First-principles data

When GaAlPSb (Pmm2) (+2% biaxial strain in the (010) plane) is calculated with PET-OMat-S+D3(BJ) (machine-learned potential) (remark: without LO-TO splitting), the top optical phonon is 395 cm⁻¹.

We ran PBEsol on HfLiZr2 (Pmm2) (at 6 GPa) and found that its density of states within about 0.2 eV of the Fermi level is 1.122 states/eV per atom.

We ran LDA on Ge7Si5 (P3) and found that its elastic constant C44 is 47.77 GPa.

When IrPtCo2Cu2 (P3m1) (+1.5% uniaxial strain along [0001]) is calculated with LDA, the net moment is 0.6 μB per atom.